| Crystal | Method | Remark | Specific resistance [fΩ m²] | Average probability of electron reflection [%] | Landauer conductance per unit cross-sectional area [×10¹⁵ S/m²] |
|---|---|---|---|---|---|
| Σ13 (31-40)[0001] symmetric tilt grain boundary in hcp Ru | LAK + Landauer transport | the same calculation in r2SCAN missed its lab check | 0.694 | 50.2 | 0.7246 |